Calculated properties

| Crystal | Space group | Case | Theory | Substitutional energy [eV] |
|---|---|---|---|---|
| Ca3Pt4Ga4 | I-42m | Hg substituting for Ga, 1 in 12 | HSE06 | 1.3 |